First-principles data

At the PBEsol level, BaHfAg2Sb4 in No. 99 shows a formation energy per atom of -0.34 eV atom⁻¹.
According to PBE, Be3CuO4 in No. 38 has a formation energy per atom of -2.03 eV atom⁻¹.